HSE06 gives K₂WO₆Te (P2₁/m) a ΔH_f of -1.74 eV/atom. r2SCAN predicts that AuTlS (P4₂/nmc) has a ΔH_f of -0.30 eV/atom. r2SCAN gives Nd3Sc2Ga3O12 (Ia-3d) a ΔH_f of -3.21 eV/atom. r2SCAN+U gives Ti₄Fe₂GdNaO₁₂ (P4₂mc) a ΔH_f of -2.95 eV/atom. r2SCAN gives Ga₂CuLi₄ (R3̄m) a ΔH_f of -0.24 eV/atom. r2SCAN+rVV10 predicts that Pb₃SbTe₂ (Immm) has a ΔH_f of -0.27 eV/atom. r2SCAN gives HfTaC (P3m1) a ΔH_f of -0.68 eV/atom. r2SCAN+U gives SrMnC₂O₆ (P3̄1c) a ΔH_f of -2.18 eV/atom.